| formula | space group | method | average surface energy of the equilibrium crystal shape from slabs relaxed with a machine-learned potential rather than DFT [J m⁻²] | area fraction of the dominant facet family in the Wulff shape (MLIP-relaxed slabs, no DFT relaxation) [%] | Wulff shape flatness (MLIP-relaxed slabs, no DFT relaxation) | equilibrium crystal shape (ECS) elongation from MLFF-relaxed slabs without DFT relaxation | Wulff shape sphericity (MLIP-relaxed slabs, no DFT relaxation) |
|---|---|---|---|---|---|---|---|
| RbGe3As3 | #62 | a learned potential, on slabs that it relaxed and DFT didn't | 0.53 | 33 | 1.72 | 1.015 | 0.88 |
| Bi2O2Te | I4/mmm | a learned potential, on slabs that it relaxed and DFT didn't | 0.58 | 30 | 1.1 | 1 | 0.97 |
| perovskite CeScO3 | - | a learned potential, on slabs that it relaxed and DFT didn't | 1.52 | 58 | 1.028 | 1.03 | 0.93 |
| Ba3Ti3O8 | #12 | a learned potential, on slabs that it relaxed and DFT didn't | 1.114 | 12 | 1.1 | 1.02 | 0.97 |